Calculated properties

Q: What does r2SCAN+rVV10 give for the band of the O-H stretch of OH bonded to Hf and In (mixed with the O-H stretch of OH bonded to Hf; one mode per cell) at the reacting site after the step Hf-O-H* + InMe3 → Hf-O-InMe2* + CH4 (earlier: HfCl4 binds at O-H and loses Cl as HCl, then H2O replaces the grafted group's Cl with OH, releasing HCl (three times)) on OH-terminated α-cristobalite SiO2(101) with 4.9 single Si-OH groups per nm² (cell area 1.6 nm²) (remark: not checked against measurements; the product may have lower forms)?
A: The surface-normal component of the infrared intensity per cell is 9.8 km/mol.